SmB6O8[B(OH)3](OH)5 (P-1) was studied in HSE (remark: 4f levels left out), where its calculated direct band gap equals 7.82 eV.
WVMg2O6 (P2_1/c) was studied in r2SCAN+U, where its calculated direct band gap equals 1.28 eV and its calculated band-gap energy (incl. SOC) equals 1.14 eV.
YBO3 (Cmcm) was studied in GW (G₀W₀@r2SCAN), where its calculated direct band gap equals 8.27 eV, its QP weight at the VBM equals 0.80, its renormalisation factor Z at the conduction-band minimum equals 0.84, its calculated band-gap energy (incl. SOC) equals 8.24 eV and its calculated direct gap Eg,dir with spin-orbit coupling included equals 8.27 eV.
C12H16N2O4 (P-1) was studied in r2SCAN+rVV10, where its calculated direct band gap equals 1.89 eV.
CrSrLi2N3 (Pbca) was studied in r²SCAN, where its calculated direct band gap equals 1.20 eV.
Within HSE, Li6WP4 (P63mc) is found to have a calculated direct band gap of 1.75 eV, a calculated band-gap energy (incl. SOC) of 1.75 eV and a calculated direct gap Eg,dir with spin-orbit coupling included of 1.75 eV.
Cu3Mg3As4O16 (P2_1/c) was studied in HSE, where its calculated direct band gap equals 3.81 eV.
Ca2O(SO4) (C2/m) was studied in HSE, where its calculated direct band gap equals 5.03 eV and its calculated band-gap energy (incl. SOC) equals 4.98 eV.
Within HSE, InCaCsBr6 (P312) is found to have a calculated direct band gap of 4.13 eV, a calculated band-gap energy (incl. SOC) of 3.96 eV and a calculated direct gap Eg,dir with spin-orbit coupling included of 3.96 eV.
Sr5OSe4 (I4) was studied in HSE, where its calculated direct band gap equals 3.62 eV, its calculated band-gap energy (incl. SOC) equals 3.17 eV and its calculated direct gap Eg,dir with spin-orbit coupling included equals 3.49 eV.
IrAgSr2O6 (P-1) was studied in HSE, where its calculated direct band gap equals 1.59 eV.
Within r2SCAN+rVV10, C3H10Mn2N2Se2 (Cmc2_1) is found to have a calculated direct band gap of 2.69 eV.